HfH(cyclo[CCHCHCHCH])CpCl adsorbed on Hf/N-terminated HfN(100) by rev-vdW-DF2 => shortest bond from adsorbate Hf to surface N 2.21 Å, shortest bond from adsorbate Hf to surface Hf 3.17 Å, shortest bond from adsorbate C to surface Hf 2.35 Å, shortest bond from adsorbate Cl to surface Hf 2.56 Å, shortest bond from adsorbate H to surface Hf 1.99 Å, longest Hf-C bond length within the adsorbate 2.55 Å